Computed values

Within DFT (r2SCAN), ScCr₂HfS₆ (R3, No. 146) is found to have a Sc 3d orbital occupancy per atom of 1.6, a Cr 3d orbital occupancy per atom of 4.7, a mean energy of the filled chromium 3d states measured from the Fermi level of -2.93 eV, a Hf 5d orbital occupancy per atom of 2.6, a S 3p orbital occupancy per atom of 4.7 and a mean energy of the filled sulfur 3p states measured from the Fermi level of -4.01 eV.
Within DFT (r2SCAN), TaMnFeCo (F4̄3m, No. 216) is found to have a Co 3d orbital occupancy per atom of 7.8 and a mean energy of the filled cobalt 3d states measured from the Fermi level of -2.38 eV.